Simulation summary

bixbyite In2O3 (space group Ia-3), S_O, electrically neutral, 1x10^20 defects/cc / PBEsol (partly with r2SCAN force constants) + T-matrix and Boltzmann transport (remark: the same calculation in r2SCAN missed its lab check) / κL at 200 K 18.6 W/mK / κL at 400 K 8.52 W/mK / κL at 600 K 5.79 W/mK